Simulation summary

* surface reaction between WF₆* and Si(CH₃)₃* giving WF₅* and SiF(CH₃)₃* on tungsten (110): optB88-vdW//rev-vdW-DF2 (remark: the same calculation in rev-vdW-DF2 missed its lab check; an adsorbed state has a lower form, perhaps behind a barrier; the path may rise further; a lower path, on which other bonds change too, may exist; only an estimate, as no saddle converged; further bonds break past the saddle) activation energy Ea (reference: reactants adsorbed separately) 0.58 eV
* alpha-Al₂O₃, pair made of Ge replacing Al and La replacing Al, charge -1, atom: Al with 6 O at 1.90 to 1.94 Å, 3.2 Å from the defect: r2SCAN ΔSCF (remark: such values missed their lab check, which had only other elements) Al 2p core-level shift (CLS) referenced to the ideal bulk crystal -0.55 eV, initial-state component of the aluminum 2p XPS chemical shift, referenced to the defect-free host -0.52 eV, final-state relaxation contribution to the Al 2p BE shift from the perfect-lattice value -0.03 eV
* c-Si (Fd-3m) containing 1.5×10²¹ Mg atoms per cm³ on lattice sites (3.12 at.%), periodic array of neutral dopants, at the undoped r2SCAN lattice, no spin-orbit coupling: LAK on r2SCAN geometries (remark: not checked against measurements; its carriers are neither clearly free nor bound; the valence band edge is ill-defined) calculated mean energy of the in-gap dopant band (minority spin, VBM = 0) 0.21 eV, calculated lowest energy of the in-gap impurity band in the minority-spin channel with respect to the valence band edge -0.04 eV, calculated E_top − E_VBM of the minority-spin in-gap impurity band 0.59 eV, occupied fraction of the minority-spin impurity band in the gap 43 %, fraction of the minority-spin in-gap impurity band localized on Mg 6 %, total projected weight on Mg's neighbors of the in-gap impurity states in the minority spin channel 41 %
* the reaction CH3CH2OH* → CH3CHOH* + H* on Mo(110) precovered with 10.7 O per nm², 1.12 nm² cell: optB88-vdW//rev-vdW-DF2 (remark: the same calculation in rev-vdW-DF2 missed its lab check on clean surfaces' barriers; the layer has a lower arrangement that the search missed; any barrier to entering the layer is left out) apparent activation energy relative to the gas-phase reactant 0.06 eV